Calculated properties

- second transition state in the aqueous oxidation of the Si-Si bond of Si(SiH3)2F-SiH3 (a cluster model of silicon) by peracetic acid with HF, 3 further explicit waters, etchant at 1 mol/L, its parts already together, multistep oxidation; at this point: Si-O forms, Si-Si breaks, O-O breaks and 3 H transfers: ωB97M-V/SMD//B3LYP-D4 Si(central)–Si(leaving) Wiberg index 0.72, IAO atomic charge at the Si centre 0.70 e, IAO charge on the leaving Si 0.40 e
- Si2N2O (#36), Al atom occupying a Si lattice site next to a B atom occupying a Si lattice site, charge +1, spin 3/2, about C1 symmetry, nucleus: Al with 1 O at 1.67 Å and 3 N at 1.79 to 1.90 Å, part of the defect, 1.89 Å from the atom with the most spin: DD-PBE0 on HSE06 geometries (remark: the isotropic part lacks core polarization) isotropic ²⁷Al HFCC -17.9 MHz, axial part b of the aluminum-27 hyperfine interaction (A∥ = A_iso + 2b) 0.30 MHz
- substrate-free HfO2 film with a thickness of 6 cation layers, cut parallel to the (100) plane of the polar Pca21 crystal, polar axis c, 1×2 cell, bare, doped with 2 Dy for Hf and 1 O vacancy per 51 Å² cell, dopants in the outermost cation layer: r²SCAN+rVV10 (remark: not checked against measurements; the doped film is only metastable) average effective coordination number (ECN) of dysprosium atoms 4.15, average nearest-neighbor bond length of Dy 2.148 angstrom, avg. Dy partial charge (Bader) 2.06 e, d_min(Dy–Dy) 3.79 angstrom, shortest Dy–V_O distance 2.25 angstrom, average change in bond vectors far from the dopants 0.01 angstrom
- the reaction SiH2I2* → SiH2I* + I* on Ni/Si-terminated NiSi(111) precovered with 7.8 Ni per nm², 1.16 nm² cell: harmonic transition-state theory on r²SCAN+rVV10//rev-vdW-DF2 (remark: the same calculation in rev-vdW-DF2 missed its lab check on clean surfaces' barriers; the path may rise further; only an estimate, as no saddle converged; further bonds break past the saddle) log10 of the reactive sticking coefficient at 300 °C 0.0
- monoclinic Ga2O3, Mg atom occupying a Ga lattice site next to a Ga vacancy, on the Ga site with 4 O neighbours at a mean 1.84 Å and the Ga site with 6 O neighbours at a mean 2.00 Å, net spin 2 μB at charge -2 and 1 μB at charge -3, in a metastable form at charge -3: HSE06 (remark: the pair isn't bound at some charges; its two charges lie on unlike sites; such barriers missed their lab check, and real ones can be far lower) Marcus barrier for conduction-band electron capture by the -2 charge state 0.02 eV
- (100) TiO2/HfO2 SL (anatase), 2 and 2 cation planes in turn, stress-free, space group Pmna, the ideal anatase cell's axes: r²SCAN+rVV10 (remark: this method missed its lab check; functionals give different space groups) a-axis soft-mode frequency 250 cm^-1, frequency of the b-polarised soft phonon 67 cm^-1, soft-mode frequency along the c axis 272 cm^-1, soft-mode dielectric strength normalised to the sum over all polar phonons (E ∥ a) 0.48, fractional soft-mode contribution to ε_ion along b 0.46, soft-mode fraction of the ionic dielectric constant along c 0.64
- reaction S(O)2(OH)(OOH) + SiH2(OH)(AsH2) → H2SO4 + SiH2(OH)(OAsH2) in aqueous solution, undissociated molecules at 1 mol/L in pure water, no explicit solvent: r²SCAN-D4/SMD//B3LYP-D4 (remark: checked against only a few measurements) ΔG_rxn at 25 °C -389.5 kJ/mol
- bare (10-10)-oriented AlN surface, ordered monolayer of the carboxylic acid C12H25NO2 (R-COOH → RCOO* + H*, R = 11-aminoundecyl, H* on a surface anion), 2.59 molecules per nm², 2 per cell: r²SCAN+rVV10 on rev-vdW-DF2 geometries (remark: this kind of calculation missed its lab check; such changes were mostly too negative) Φ_coated − Φ_uncoated (step in E_vac at zero band bending) -1.43 eV
- gas-phase dissociative ionization e⁻ + Pd(OH)(Me-amd) → Pd(Me-amd)⁺ + OH + 2 e⁻, Me-amd: N,N'-dimethylacetamidinato: r²SCAN-D4//ωB97X-D3(BJ) (remark: not checked against measurements) thermochemical threshold E_th(0 K) 9.60 eV
- substitutional Hf at the Si site near the interface between SiO2 and the polar faces of 4H-SiC, 2.5 Å into the amorphous SiO2 from interface 2, the C face, (000-1), of 4H-SiC against SiO2, at a site bonded to 1 C + 3 O: HISS (remark: one site in one model; a metastable level in HSE06; includes a wider rearrangement of the stack; its rebonding leaves an atom further out short of a bond; the same calculation in HSE06 missed its lab check) E(+1/0) − E_V in terms of the 4H-SiC valence band edge 2.09 eV, E(0/-1) − E_V in terms of the 4H-SiC valence band edge 1.51 eV
- gas-phase ligand exchange Ru(EtCp)(dmpd) + AlCl3 → Ru(EtCp)Cl + Al(dmpd)Cl2, dmpd: 2,4-dimethylpentadienyl: PBE0-D3(BJ)//ωB97X-D3(BJ) (remark: not checked against measurements) H(TS) − ΣH(isolated starting reactants) at 298 K for step 1 of 2 on the singlet path -38.7 kJ/mol
- thermal ALD of CuAl on Al/Cu-terminated η2-CuAl(001) (axes b < c < a) from [Cu(iPr-amd)]2, then Al(C2H5)3, doses: 10 Pa for 2 s then 100 Pa for 10 s, with 5 s purges, iPr-amd: N,N'-diisopropylacetamidinate: a mean-field microkinetic model on r²SCAN+rVV10//rev-vdW-DF2 (worse than guessing on published processes) (remark: this model missed its lab check; growth from the precursor alone may be false; the precursor already loosens a ligand as it lands; the model has no sink for the precursor's carbon, so any that stays limits growth; no growth of CuAl; that may be false, as this functional puts deposition too far uphill) net Al GPC at 100 °C 0.00 atoms/nm², net Cu GPC at 100 °C 0.0084 atoms/nm²
- Zn7MgSe8 (#216), Te atom occupying a Se lattice site, an ordered alloy, on the 16e site with 4 Zn neighbours at a mean 2.47 Å, with the pure elements as reservoirs: HSE06 (remark: not checked against measurements) ΔH_f (E_F = E_VBM + E_g/2) 0.70 eV, equilibrium charge state for a mid-gap Fermi level 0.00 e, ΔE_f(q = 0) with the Fermi energy at the VBM 0.70 eV
- dimerized Si(100) (2×1) with a monolayer of F, one on each dimer atom, Zr atom (in C8H24N4Zr; bonded to 4 N, and to 2 F of the surface) of reacted Zr(NMe2)4 (split into C4H12F2N2Zr (with F2 from the slab, with no bond to the surface) and 2 × C2H6N (on Si)), coverage 0.85 per nm²: r²SCAN ΔSCF on r²SCAN+rVV10 geometries (remark: its lab check passed, but had no case like this; its calibration, in a metal, may not carry over; other products may be lower; less sure for a transition metal in a compound) BE(Zr 3d5/2) relative to E_vac of the surface prior to adsorption (single-line experimental calibration) 186.72 eV
- a shorted capacitor of polar (Pca21) Hf0.5Zr0.5O2 (001) between RuAl(110) electrodes, 8 cation planes thick, ordered alloy, CsCl-type RuAl strained to fit the film, abrupt single-domain model, polarization counted from cubic fluorite, with 1/2 O removed and 1/2 N added for each outermost cation at its top interface, at the top electrode: TASK on r²SCAN+rVV10 geometries (remark: the same calculation in r2SCAN+rVV10 missed its lab check; includes any change in the interface's bonding) change in electron Schottky barrier height on polarization reversal (P away from minus toward the electrode) -0.04 eV
- reaction Mo(CH2CHCH2)Cp(CO)2* + O* → Mo(CH2CHCH2)Cp(CO)* + CO2* on Mo(321) precovered with 10.8 O per nm², 1.67 nm² cell: rev-vdW-DF2 (remark: this method missed its lab check on clean surfaces' barriers; an adsorbed state may be short-lived; it may split as it lands; the barrier may be far too high, as the path may not begin at the reactant's lowest pose; the layer rearranges into a higher form than its reference, and a lower one may exist; only an estimate, as no saddle converged) activation energy E_a (reference: reactants adsorbed separately) 2.45 eV